First-principles data

Formula; Space group; Case; Method; Mean voltage for removing all the Li, by plain PBEsol [V]
orthorhombic LiMnSiO4; #19; element: Li; PBEsol, with no atom moved; 3.44